At the rev-vdW-DF2 level, YSeCl in Pmmn (in the YSCl lattice) shows a mean electron effective mass of 0.63 m_e.
According to r2SCAN+D3(BJ), PSe2 in C2 has a mean electron effective mass of 0.71 m_e.
According to GLLB-SC, BeZn2Se2Te in P3m1 ((10-10) plane strained biaxially by +1.5%) has a mean electron effective mass of 0.14 m_e.
At the AM05 level, the sodium lithium silver carbide Na2LiAg3C6 in R32 shows a mean electron effective mass of 0.43 m_e.
At the HLE16 level, ordered LiCNSe0.5S0.5 in Pm (remark: doubtful) shows a mean electron effective mass of 2.70 m_e.
At the DFT-PBEsol level, the rubidium zinc phosphide RbZn4P3 in R-3m (remark: doubtful: the gap is so narrow that the bands may be inverted) shows a mean electron effective mass of 0.29 m_e.
According to DFT-PBEsol, Hf3GeO8 in Cmmm (remark: doubtful) has a mean electron effective mass of 0.75 m_e.
According to HSE06+D3(BJ), C5H6N2O5 in P-1 (remark: doubtful) has a mean electron effective mass of 6.92 m_e.
According to vdW-DF, the indium gallium aluminum nitride InGa4AlN6 in Pmm2 has a mean electron effective mass of 0.19 m_e.
At the r2SCAN+rVV10 level, LiCuAl2Se2S2 in C2 shows a mean electron effective mass of 0.32 m_e.
At the hybrid DFT (HSE06) level, the beryllium oxide BeO in P4_2/mnm (under uniaxial strain of -1% in the [100] direction) shows a mean electron effective mass of 0.58 m_e.
At the hybrid DFT (HSE06) level, Li3SbSSe3 in R3m shows a mean electron effective mass of 0.62 m_e.